First-principles data

When gas-phase ligand exchange between AlF3 and BBr3 to form AlBrF2 and BBr2F is calculated with ωB97X-D3(BJ), the Al-Br distance (new bond, first product) is 2.21 Å, the Mayer bond order of the new Al-Br bond in the first product is 1.27, the Hirshfeld charge of Al in the first product is 0.71 e, the interatomic distance R(B-F) of the newly created bond in the second product is 1.31 Å, the Mayer bond order between the newly bonded B and F atoms in the second product is 1.29 and the net charge on B in the second product from Hirshfeld population analysis is 0.20 e.